Simulation summary

- hexagonal Ta3S4 (P6_3/m, No. 176): WC electronic density of states near the Fermi level (within about 0.4 eV) 0.394 states/eV per atom
- Hf5S6Se4 (C2/m), sheet, 2 layers: rVV10 electron affinity (EA) 5.18 eV
- monoclinic Rb2CdSbH (P2_1/m, No. 11), (010) face, 7.1 Å film: HSE06 hybrid DFT calculated VBM–CBM gap 1.51 eV
- TaVMo, film with its surfaces parallel to the (100) planes, about 8 Å thick (on the ordered crystal's own axes), with Nb for the outermost V: DFT (PBEsol) work function φ 4.08 eV
- monoclinic ZnCdTaN3 (C2/m, No. 12): PET-OMAD-S (machine-learned potential) (remark: doubtful: the cell and its end members may not have kept one structure) excess enthalpy over a mechanical mixture of C2/m Cd2TaN3 and C2/m Zn2TaN3 6.513 meV/atom
- Zr2VAuN (P4/mmm): r2SCAN meta-GGA electronic density of states near the Fermi level (within about 0.4 eV) 0.697 states/eV per atom
- LaRhPdSbAs (P4/nmm): DFT (PBEsol) incompressibility 127 GPa
- tetragonal CsZn4As3 (P4/mmm, No. 123), point defect Rb_Cs, 1 in 4: r2SCAN0+SOC calculated maximum bandgap in the neighbourhood of the Fermi energy 1.427 eV, calculated gap between the highest occupied and lowest unoccupied levels 1.427 eV
- trigonal RhCo (P-3m1, No. 164): r2SCAN meta-GGA (remark: doubtful) average volume per atom 12.5 A^3/atom
- rhombohedral Ta5Mo2 (R-3m, No. 166), (0001) face, 13.0 Å film: HISS work function φ 3.59 eV
- Sc4Ru3Pd (P4/mmm), Cu substituting for Pd, 1 in 4: DFT (PBEsol) substitutional energy 1.17 eV
- TiAl2 (Cmmm), Sb substituting for Ti, 1 in 12: vdW-DF electronic density of states near the Fermi level (within about 0.4 eV) 0.504 states/eV per atom
- orthorhombic Mg2La3Pt2AuIn (Amm2, No. 38): DFT (PBEsol) (remark: without LO-TO splitting) highest Γ-point phonon frequency 253 cm-1
- CsVSe3 (C2221), (110) surface, 6.5 Å film: DFT (PBEsol) work function φ 3.72 eV
- cubic CrRh3 (Pm-3m, No. 221): WC electronic density of states near the Fermi level (within about 0.4 eV) 1.062 states/eV per atom, degree of spin polarisation around EF 32.60 %, maximum local spin moment 1.768 μB
- hexagonal WSi2 (P6222), Rh substituting for W, 1 in 9: DFT (PBEsol) substitutional energy 0.92 eV
- VPt3S4Se4, point defect Fe_Pt (next to 3 S and 3 Se) in a sheet, 1 in 9: BLYP (remark: doubtful: the moment doesn't fit the electron count, so bands are partly filled on this k-mesh) cell spin magnetic moment 3.317 μB, maximum local spin moment 1.340 μB
- rhombohedral Nb2Zn3Ga (R-3m, No. 166), point defect Zr_Nb, 1 in 8: MS1 electronic density of states near the Fermi level (within about 0.4 eV) 0.451 states/eV per atom
- chalcopyrite AgGaS2: LC-ωPBE calculated maximum bandgap in the neighbourhood of the Fermi energy 7.285 eV, calculated gap between the highest occupied and lowest unoccupied levels 7.285 eV [lab value: band gap = 2.64 eV (300 K, direct, absorption)]
- rhombohedral NaCd4P3 (R-3m, No. 166), (11-20) face, 6.5 Å film: PBEsol+D3(BJ) IP 4.50 eV
- monoclinic InSbS3 (C2/m, No. 12), nanosheet, 2 layers: HISS IP 6.48 eV
- zinc-blende HgSe (F-43m), Cu substituting for Hg, 1 in 16: OFR2 substitutional energy 0.30 eV
- YScInN3 (Pmmn): r2SCAN meta-GGA unit-cell parameter a 3.316 Å, b lattice parameter 4.730 Å, unit-cell parameter c 9.875 Å
- tetragonal Ta4WRu (P4/mmm, No. 123): DFT (PBEsol) elastic stiffness constant C33 362.5 GPa, elastic stiffness constant C44 87.46 GPa, ν_VRH 0.343, polycrystalline longitudinal sound velocity 4.650 km/s, transverse sound velocity vt of the polycrystalline aggregate 2.271 km/s, θD from the mean sound velocity 298.3 K